1. Cd3SeTe2 (space group P-3m1): DFT-r2SCAN calculated bandgap energy 0.00 eV
2. Lu3RhNi2 (space group P4/mmm): DFT-r2SCAN calculated bandgap energy 0.00 eV